## cubic Sr2Si in Fm-3m
r²SCAN results
density: 3.04 g/cm³
energy above competing phases: 6 meV/atom
cohesive energy: 3.21 eV/atom

## I6TaV in P-31m, trigonal
r²SCAN results
density: 5.30 g/cm³
energy above competing phases: 14 meV/atom
cohesive energy: 3.18 eV/atom

## NiAs-type niobium(II) sulfide in P6_3/mmc, hexagonal
r²SCAN results
density: 6.65 g/cm³
energy above competing phases: 79 meV/atom
cohesive energy: 5.77 eV/atom
states at Fermi level: 0.68 per eV per atom

## Ir8La16Ni7O48Zn in P-1, triclinic
r2SCAN+U results
density: 8.34 g/cm³
energy above competing phases: 2 meV/atom

## O40S8Ti7V in P1, triclinic
r²SCAN results
density: 2.86 g/cm³
energy above competing phases: 4 meV/atom
cohesive energy: 5.30 eV/atom

## B18SrW5 in P3m1, trigonal
r²SCAN results
density: 8.32 g/cm³
energy above competing phases: 347 meV/atom
cohesive energy: 6.43 eV/atom
states at Fermi level: 0.30 per eV per atom

## Ba4CoO6 in R-3c
r2SCAN+rVV10 results
density: 6.45 g/cm³
cohesive energy: 5.24 eV/atom

## AuO48Ru11 in P1, triclinic
r2SCAN+rVV10 results
density: 3.87 g/cm³
energy above competing phases: 190 meV/atom
cohesive energy: 4.10 eV/atom